RPBE on r²SCAN geometries predicts that chromium on the ruthenium site in Al3 Ru2 (I4/mmm, No. 139) (Δμi ≤ 0 and vacancy E_f ≥ 0 as the only bounds on the rich limits, no limits from other compounds) (remark: not checked against measurements) has a dissolution energy of Cr from bulk Cr (Ru-rich) of 1.35 eV and a dissolution energy of Cr from bulk Cr (Al-rich) of -0.33 eV.

r2SCAN gives cleavage through a sheet of Ga on Mo sites in the (100) plane of Mo (Im-3m, No. 229) (Ga coverage 2.52 atoms nm⁻² or 1 per 4 primitive 1×1 cells, no net cell charge, cleavage through a 1.58 Å interlayer gap) (remark: r2SCAN probably overstates the clean faces' magnetism) a rigid decohesion energy at an opening of 0.25 Å of 0.422 J/m2, a rigid decohesion energy at an opening of 0.45 Å of 1.100 J/m2, a rigid decohesion energy at an opening of 0.65 Å of 1.879 J/m2, a rigid decohesion energy at an opening of 0.9 Å of 2.838 J/m2, a rigid decohesion energy at an opening of 1.4 Å of 4.374 J/m2 and a rigid decohesion energy at an opening of 2.2 Å of 5.743 J/m2.

r2SCAN predicts that aluminum on the indium site in bixbyite In2O3 (Ia-3, No. 206) (charge 0, S6 symmetry, local vibrational mode: the only one, in a phonon gap) has a kinetic energy distribution (KED) fraction for the Al atom in the defect of 0.34, a kinetic energy distribution (KED) fraction for the most strongly contributing of 6 O atoms located 1.98 Å from the defect Al of 0.02, a proportion of the vibrational mode's kinetic energy carried by an O neighbour 1.98 Å away from the Al of the defect (2nd greatest share of 6 such neighbours) of 0.02, a mode kinetic energy fraction on O at 1.98 Å from the defect Al atom (3rd highest value among 6 such neighbors) of 0.02, a 4th largest fractional contribution to the kinetic energy of the mode among the 6 oxygen atoms 1.98 Å from the defect's aluminum atom of 0.02 and a 5th largest fractional contribution to the kinetic energy of the mode among the 6 oxygen atoms 1.98 Å from the defect's aluminum atom of 0.02.

HSE06 predicts that Si on In's site next to a vacancy of P in zinc-blende InP (F-43m) (in its lowest form at each charge) has a formation energy change ΔE_form of the defect in charge state 0 for a -1.5% hydrostatic change in cell volume of -183 meV, a formation energy change ΔE_form of the defect in charge state 0 for a +1.5% hydrostatic change in cell volume of 158 meV, a change in defect formation energy at +2% biaxial strain in the (001) plane, most favorable orientation, charge state 0 of 110 meV, a strain-induced shift in formation energy for the lowest-energy defect orientation, uniaxial stress along [110], -1% strain, q = 0 of -161 meV and a strain-induced shift in formation energy for the lowest-energy defect orientation, uniaxial stress along [110], +1% strain, q = 0 of -8 meV.

r²SCAN on HSE06 geometries predicts that the complex formed by germanium on the zirconium site and scandium on the zirconium site in m-ZrO2 (charge 0, spin 1/2, about C1 symmetry, nucleus: O with 3 Zr at 2.11 to 2.17 Å and 1 O at 2.16 Å, 2.16 Å from the atom with the most spin) (remark: a lower, rearranged state exists) has a nuclear quadrupole coupling constant of ¹⁷O of -5.79 MHz and an integrated spin magnetization in the atom's Voronoi volume of 0.422 electrons.

RPBE ΔSCF on r²SCAN+rVV10 geometries predicts that a Si atom (in a molecule with no bond to the surface; bonded to N and 3 C) of intact adsorbed SiMe3(NMe2) on Ru(0001), with a full layer of H in fcc hollows (coverage 0.99 per nm²) (remark: its lab check passed, but had no case like this; the hole is probably overscreened in this small cell) has a BE(Si 2p3/2) relative to the Fermi edge with single-line experimental calibration of 100.22 eV.

r²SCAN molecular dynamics gives the recoil ejection of HfCl2 from the surface of rearranged form of bare monoclinic HfO2(001), then modified (added HCl: 5.7 per nm²) (outward-normal kick to the whole HfCl2 group incl. shared ligands, 5 Hf-O and 1 Cl-Hf bonds to the surface, Hf 2.20 Å below the highest atom, 1.06 nm² cell, 0 K, one trajectory, 10.75 eV recoil, departing fragment = kicked atoms plus ligands that stayed on them, minus any that broke away) (remark: may be off, as the trajectory didn't conserve energy well) a Δz of the departing fragment at 19.3 fs of 0.54 angstrom, a Δz of the departing fragment at 38.8 fs of 1.01 angstrom, a Δz of the departing fragment at 62.8 fs of 1.52 angstrom, a Δz of the departing fragment at 92.03 fs of 2.01 angstrom, a Δz of the departing fragment at 130.54 fs of 2.50 angstrom and a Δz of the departing fragment at 196.28 fs of 3.00 angstrom.

transition-state theory on rev-vdW-DF2//r²SCAN+rVV10 gives the reaction O-AlCl2* + H2O2 → O-AlCl(OOH)* + HCl (co-reactant's ligand exchange; following O-H* + AlCl3 → O-AlCl2* + HCl; the grafted Al is bonded to one O and one OH of the surface) on (101)-oriented alpha-cristobalite SiO2 with a silanol number of 4.9 OH/nm2 (all single silanols) (in-plane supercell area of 1.63 nm²) (remark: r2SCAN+rVV10 missed its lab check on barriers; a higher saddle may lie on the way) a log10 of the rate constant (s⁻¹) for reaction from the adsorbed state at 400 °C of 3.8.

transition-state theory on rev-vdW-DF2//r²SCAN+rVV10 gives the etch step (*Ge)Si(OH)3 + HCl(g) → *GeH + SiCl(OH)3(g) (HCl breaking the last Si-Ge back bond) on H-covered Ge(111) with one adatom bound to each topmost Ge (simulation cell of 1.25 nm²) (remark: r2SCAN+rVV10 missed its lab check on barriers) a log base 10 of the number of barrier crossings per second per open site from the gas at 25 °C and 1 Torr of -10.8, a log base 10 of the number of barrier crossings per second per open site from the gas at 250 °C and 1 Torr of -5.6, a log base 10 of the number of barrier crossings per second per open site from the gas at 600 °C and 1 Torr of -2.7, a log10 of the rate constant in s⁻¹ for reaction from the adsorbed state at 25 °C of -6.0, a log10 of the rate constant in s⁻¹ for reaction from the adsorbed state at 250 °C of 1.6 and a log10 of the rate constant in s⁻¹ for reaction from the adsorbed state at 600 °C of 5.6.

PBEsol on HSE06 geometries predicts that the complex formed by fluorine on the oxygen site and nitrogen on the oxygen site in Hf1 O4 Zr1 (Pc, No. 7) (polar orthorhombic phase, Hf and Zr in alternate (001) planes, charge +1, spin 1/2, on the O site with 1 Hf and 2 Zr at a mean 2.11 Å and the O site with 2 Hf and 1 Zr at a mean 2.11 Å, about C1 symmetry, nucleus: Zr with 6 O at 2.03 to 2.30 Å and 1 N at 2.22 Å, 2.22 Å from the atom with the most spin) (remark: this charge is never the stable one) has an integrated spin magnetization in the atom's Voronoi volume of -0.005 electrons.

r²SCAN on r²SCAN+rVV10 geometries gives a surface Ga atom (bonded to 3 N, and to C of the adsorbate; 0.2 Å above the adsorbate-free surface's top heavy atom) beside reacted Pt(MeCp)Me3 (split into C8H13Pt (on Ga and N) and CH3 (on Ga)) on bare GaN(10-10) (coverage 1.01 per nm²) (remark: other products may be lower) an initial-state Bader charge of Ga (no core hole) of 1.51 e and a Bader charge of Ga with the core hole (hole charge included) of 1.80 e.

r²SCAN+rVV10//rev-vdW-DF2 predicts that the ε-TaN(10-11) surface reaction Ta(CH3)3Cl2(ad) + H(ad) → Ta(CH3)3Cl(ad) + HCl(ad) (N termination) (remark: the same calculation in rev-vdW-DF2 missed its lab check; a much lower path may exist; only an estimate, as no saddle converged; a reactant or product has no intact minimum) has a reaction barrier referenced to the separately adsorbed reactants of 2.81 eV.